According to r2SCAN+SOC, MgLaPtAu (space group R3m, no. 160) has a cell volume per atom of 22.3 Å³ per atom.